Computed values

Formula; Symmetry; Case; Functional; Remark; Result
Sc4C2SSe; P-6m2; N substituting for C, 1 in 8; N12; doubtful: it includes the strain energy of another functional's geometry; ΔE_sub -2.6 eV
Au₂SnBi; -; (001) slab, ~8 Å slab cut parallel to {10-10} of the hexagonal parent structure, with Sb occupying the outermost Bi sites; LDA; -; work function Φ 5.0 eV